First-principles data

1. Y$_3$HfNi$_8$ (space group R3m, #160), neutral $\mathrm{Va_{Y}}$ defect (next to 12 Ni and 4 Y), cell size N$_{atoms}$ = 36: r²SCAN average outward displacement of the defect's nearest neighbors -0.065 Å, largest displacement magnitude among host-lattice atoms 0.690 Å
2. ordered Ga$_{0.25}$Al$_{0.75}$P$_{0.25}$As$_{0.75}$ (space group Amm2, #38), neutral $\mathrm{Va_{Al}}$ defect (next to 3 As and 1 P), cell size N$_{atoms}$ = 64: r²SCAN average outward displacement of the defect's nearest neighbors -0.123 Å, largest displacement magnitude among host-lattice atoms 0.168 Å
3. Ga$_4$Al$_2$P$_3$Sb$_3$ (space group Pm, #6), neutral $\mathrm{Va_{P}}$ defect (site 1 of 3), cell size N$_{atoms}$ = 24: r²SCAN average outward displacement of the defect's nearest neighbors -0.155 Å, largest displacement magnitude among host-lattice atoms 0.551 Å
4. HgZn5S3Se3 (space group Pmm2), neutral Hg-on-S antisite (site 3 of 3), 24-atom cell: r²SCAN average outward displacement of the defect's nearest neighbors 0.072 Å, largest displacement magnitude among host-lattice atoms 1.338 Å